## Co3Si in Pm-3m
HISS results
density of electronic states g(E) within roughly 0.2 eV on either side of the Fermi level: 0.147 states/eV per atom
spin polarisation in the vicinity of the Fermi level: 73.73 %
maximum spin magnetic moment on a single atom: 1.720 μ_B

## ordered IrIn₀.₅Al₀.₅ in No. 123
MS-PBEl results
density of electronic states g(E) within roughly 0.2 eV on either side of the Fermi level: 0.326 states/eV per atom
mean Fermi velocity ⟨vF⟩: 7.278 10⁵ m/s

## ZrNb₃N₄ in No. 139
SG4 results
density of electronic states g(E) within roughly 0.2 eV on either side of the Fermi level: 0.465 states/eV per atom

## MgMoBr6 in R-3
TM results
density of electronic states g(E) within roughly 0.2 eV on either side of the Fermi level: 0.416 states/eV per atom
spin polarisation in the vicinity of the Fermi level: 100 %
maximum spin magnetic moment on a single atom: 1.753 μ_B

## Zn₂Cu in No. 129, (001) plane strained biaxially by -3.6%
DFT (LDA) results
density of electronic states g(E) within roughly 0.2 eV on either side of the Fermi level: 0.216 states/eV per atom

## PdFeOTe in No. 129, under uniaxial strain of -1.5% in the [110] direction, other dimensions fixed
DFT-PBEsol results
density of electronic states g(E) within roughly 0.2 eV on either side of the Fermi level: 0.788 states/eV per atom
spin polarisation in the vicinity of the Fermi level: -38.88 %
maximum spin magnetic moment on a single atom: 2.675 μ_B
strain-induced change in total energy: 3.187 meV/atom
uniaxial stress (+ tensile, − compressive): -4.675 GPa

## TiV₂C₂ in No. 71
vdW-DF3-opt2 results
density of electronic states g(E) within roughly 0.2 eV on either side of the Fermi level: 0.409 states/eV per atom

## Mo₃Ni in No. 65
DFT (LDA) results
density of electronic states g(E) within roughly 0.2 eV on either side of the Fermi level: 0.806 states/eV per atom
mean Fermi velocity ⟨vF⟩: 4.726 10⁵ m/s

## Li₄IrCu in No. 97
rev-vdW-DF2 results
density of electronic states g(E) within roughly 0.2 eV on either side of the Fermi level: 0.272 states/eV per atom

## A15 niobium-three-tin, under uniaxial strain of -1.6% in the [001] direction
WC results
density of electronic states g(E) within roughly 0.2 eV on either side of the Fermi level: 1.328 states/eV per atom

## NbAu3 in P4/mmm
r2SCAN+rVV10 results
density of electronic states g(E) within roughly 0.2 eV on either side of the Fermi level: 0.532 states/eV per atom
mean Fermi velocity ⟨vF⟩: 6.398 10⁵ m/s

## Cu2GeTe3 in Imm2, +1% biaxial strain in the (010) plane
r2SCAN-L results
density of electronic states g(E) within roughly 0.2 eV on either side of the Fermi level: 0.188 states/eV per atom

## Ca₂Au₃ in No. 164, fixed Ca₂Cu₃ cell
DFT-HSE06 results
density of electronic states g(E) within roughly 0.2 eV on either side of the Fermi level: 0.290 states/eV per atom

## Nb₂AlC in No. 166
DFT-PBEsol results
density of electronic states g(E) within roughly 0.2 eV on either side of the Fermi level: 0.538 states/eV per atom
mean Fermi velocity ⟨vF⟩: 4.156 10⁵ m/s
intraband plasma frequency ωp (isotropic average): 4.486 eV
bare in-plane plasma frequency ωp,ab: 4.541 eV
orientation-averaged ρλ product: 12.58 10⁻¹⁶ Ω m²
in-plane ρ0 × λ (⊥ c): 12.29 10⁻¹⁶ Ω m²

## VRu₅ in No. 65
DFT-PBEsol results
density of electronic states g(E) within roughly 0.2 eV on either side of the Fermi level: 1.085 states/eV per atom
Hill-averaged shear modulus GH: 159.5 GPa
E_VRH: 409.3 GPa
Poisson's ratio (Voigt–Reuss–Hill average): 0.283
polycrystalline longitudinal sound velocity: 6.756 km s⁻¹
polycrystalline shear wave velocity: 3.716 km s⁻¹

## Hf₃TiC₂Si₂ in No. 156
DFT-PBEsol results
density of electronic states g(E) within roughly 0.2 eV on either side of the Fermi level: 0.325 states/eV per atom
Hill-averaged shear modulus GH: 112.8 GPa
E_VRH: 277.7 GPa
elastic stiffness c11: 297.9 GPa
elastic stiffness c12: 87.90 GPa
elastic stiffness c13: 118.5 GPa

## La₂Ag₂O₅ in No. 12, at 8 gigapascals
r2SCAN+D3(BJ)+SOC results
density of electronic states g(E) within roughly 0.2 eV on either side of the Fermi level: 0.261 states/eV per atom

## YPd₂Zn in No. 225
DFT-HSE06 results
density of electronic states g(E) within roughly 0.2 eV on either side of the Fermi level: 0.469 states/eV per atom
mean Fermi velocity ⟨vF⟩: 7.908 10⁵ m/s

## HfVSe₃Te in No. 156, fixed HfSnSe₃Te cell
r2SCAN+D3(BJ) results
density of electronic states g(E) within roughly 0.2 eV on either side of the Fermi level: 0.499 states/eV per atom
spin polarisation in the vicinity of the Fermi level: 73.60 %
maximum spin magnetic moment on a single atom: 1.685 μ_B

## LuGeBi in Cmcm
DFT-r2SCAN results
density of electronic states g(E) within roughly 0.2 eV on either side of the Fermi level: 0.342 states/eV per atom

## CoNiZnSn in No. 119, fixed CoNiZnGe cell
DFT-r2SCAN results
density of electronic states g(E) within roughly 0.2 eV on either side of the Fermi level: 0.491 states/eV per atom
mean Fermi velocity ⟨vF⟩: 4.891 10⁵ m/s
maximum spin magnetic moment on a single atom: 0.000 μ_B

## Rh₃As₂ in No. 164
rMS-RPBEl results
density of electronic states g(E) within roughly 0.2 eV on either side of the Fermi level: 1.075 states/eV per atom

## PtPdGe₄ in No. 123
DFT-HSE06 results
density of electronic states g(E) within roughly 0.2 eV on either side of the Fermi level: 0.311 states/eV per atom

## ZrTe in P-6m2
DFT-PBEsol results
density of electronic states g(E) within roughly 0.2 eV on either side of the Fermi level: 0.144 states/eV per atom
mean Fermi velocity ⟨vF⟩: 2.691 10⁵ m/s

## orthorhombic platinum monosilicide, (100) plane strained biaxially by -1.5%
optB86b-vdW results
density of electronic states g(E) within roughly 0.2 eV on either side of the Fermi level: 0.237 states/eV per atom

## YPt2NiB in P4/mmm
HISS results
density of electronic states g(E) within roughly 0.2 eV on either side of the Fermi level: 0.405 states/eV per atom

## HfMoS₃Te in No. 156, at 3 gigapascals
r2SCAN+D3(BJ) results
density of electronic states g(E) within roughly 0.2 eV on either side of the Fermi level: 0.583 states/eV per atom

## MgSnZn₂Te₄ in No. 12, fixed CdSnZn₂Te₄ cell
r2SCAN+SOC results
density of electronic states g(E) within roughly 0.2 eV on either side of the Fermi level: 0.135 states/eV per atom

## Pt₃SeS₃Te₂ in No. 156, (0001) plane strained biaxially by +1.2%
HSE06+D3(BJ) results
density of electronic states g(E) within roughly 0.2 eV on either side of the Fermi level: 0.268 states/eV per atom
strain-induced change in total energy: 3.749 meV/atom
average in-plane stress (σxx + σyy)/2 (tensile > 0): 2.650 GPa

## ZrNi₆Al in No. 123
TM results
density of electronic states g(E) within roughly 0.2 eV on either side of the Fermi level: 0.730 states/eV per atom

## ordered Sn₀.₅Ge₁.₅C in No. 156, at 5 gigapascals
DFT-r2SCAN results
density of electronic states g(E) within roughly 0.2 eV on either side of the Fermi level: 0.128 states/eV per atom

## TiPtRu₂ in No. 123, fixed TiPtNi₂ cell
DFT-HSE06 results
density of electronic states g(E) within roughly 0.2 eV on either side of the Fermi level: 0.700 states/eV per atom
mean Fermi velocity ⟨vF⟩: 5.572 10⁵ m/s